Calculated properties

PET-MAD-S 1.6 (machine-learned potential) run on YHfZr2 in Cmmm, No. 65 finished: bulk modulus B = 63 GPa
DFT (PBEsol) run on Rb4TeHI in I4mm, No. 107 finished: bulk modulus B = 12 GPa
DFT (PBEsol) run on MgNb2Ir3 in P4/mmm, No. 123 finished: bulk modulus B = 208 GPa
DFT (PBEsol) run on ScAgO in P4/nmm finished: bulk modulus B = 88 GPa
DFT (PBEsol) run on CsNa2Sb in R3m finished: bulk modulus B = 12 GPa
HSE06 hybrid DFT run on Ni5Sn in C2/m, No. 12 finished: bulk modulus B = 190 GPa
MACE-MPA-0 (machine-learned potential) run on ordered In0.6Ga0.4P0.6As0.4 in R3m, No. 160 finished: bulk modulus B = 62 GPa
PET-MAD-S 1.6 (machine-learned potential) run on WTiRu6 in P-6m2, No. 187 finished: bulk modulus B = 243 GPa